First-principles data

With r2SCAN, we obtain for diffusion of the Al self-interstitial along the coincidence interface of Al3Sc(111) with Ti(0001) (coincidence lattice with 1:4 surface cells, θ = 0°, ε(Ti) = -1.6%, -1.6%) (remark: this method missed its lab check; an idealized interface; metastable, as the host can rebuild around the defect) an energy change on moving the defect from bulk Al₃Sc to the boundary (negative if energetically favourable) of -0.76 eV.

With r2SCAN, we obtain for diffusion of the Al self-interstitial along the coincidence interface of Al3Sc(111) with Ta-terminated WC-type TaN(0001) (1:4 surface unit cells, twist angle 0°, in-plane strain in TaN of -1.6% and -1.6%) (remark: this method missed its lab check; an idealized interface) an energy change on moving the defect from bulk Al₃Sc to the boundary (negative if energetically favourable) of -1.05 eV.

Calculations on diffusion of the Al self-interstitial along the coincidence interface of Al3Sc(111) with Si-terminated 3C-SiC(111) (4:13 surface unit cells, twist angle 13.9°, in-plane strain in SiC of 4.1% and 4.1%) with PBEsol (remark: the same calculation in r2SCAN missed its lab check; an idealized interface; metastable, as the host can rebuild around the defect) yield an energy change on moving the defect from bulk Al₃Sc to the boundary (negative if energetically favourable) of -1.22 eV.

Calculations on diffusion of the interstitial N along the Σ5 (310)[001] symmetric tilt grain boundary in L12 Al3Sc with RPBE (remark: not checked against measurements) yield an energy change on moving the defect from bulk Al₃Sc to the boundary (negative if energetically favourable) of -1.02 eV.

Calculations on diffusion of the interstitial O along the coincidence interface of Al3Sc(111) with O-terminated α-quartz SiO2(0001) (matched at 3:4 surface cells, rotated by 30°, SiO2 strained by 1.7% and 1.7%) with RPBE (remark: the same calculation in r2SCAN missed its lab check; an idealized interface; a lower structure may exist) yield an energy change on moving the defect from bulk Al₃Sc to the boundary (negative if energetically favourable) of -2.30 eV.

Calculations on diffusion of the Al vacancy along the coincidence interface of Al3Sc(111) with two sheets of graphene (3 surface cells on 16 of graphene, rotated 30°, with graphene strained by 1.8% and 1.8%) with r2SCAN+rVV10 (remark: the same calculation in r2SCAN missed its lab check; an idealized interface) yield an energy change on moving the defect from bulk Al₃Sc to the boundary (negative if energetically favourable) of -0.31 eV.

Calculations on diffusion of the Al self-interstitial along the coincidence interface of Al3Sc(111) with N-terminated TiN(111) (1:4 surface unit cells, twist angle 0°, in-plane strain in TiN of -3.4% and -3.4%) with RPBE (remark: the same calculation in r2SCAN missed its lab check; an idealized interface) yield an energy change on moving the defect from bulk Al₃Sc to the boundary (negative if energetically favourable) of -0.56 eV.

With PBEsol, we obtain for diffusion of the Al self-interstitial along the metastable form of the coincidence interface of Al3Sc(111) with N-terminated wurtzite AlN(000-1) (4:13 surface unit cells, twist angle 13.9°, in-plane strain in AlN of 3.2% and 3.2%) (remark: the same calculation in r2SCAN missed its lab check; an idealized interface; the clean interface may be only metastable) an energy change on moving the defect from bulk Al₃Sc to the boundary (negative if energetically favourable) of -3.19 eV.